Computed values

monoclinic ClPrS in P21/c by r²SCAN+rVV10 → modulus of the chlorine nuclear quadrupole coupling e²Qq/h 8.99 MHz, Cl NQR frequency ν_NQR (highest line) 4.93 MHz